First-principles data

Task: estimate the r2SCAN+rVV10 result for the reaction SbH3(g) → SbH2* + H* (dissociative adsorption; SbH2 goes to the Sn atom and H to the Ge atom) at the two atoms of one dimer (bare Ge and bare Sn) on otherwise H-covered Ge(001) with a (2×1) reconstruction (2.56 nm² cell).
Answer: d(Sb–Sn) at the TS (bond formed) 3.57 Å, d(H–Ge) at the TS (bond formed) 1.62 Å, transition-state interatomic distance of the Sb–H bond broken in the reaction 2.24 Å and lower limit of the transition-state imaginary frequency 200 1/cm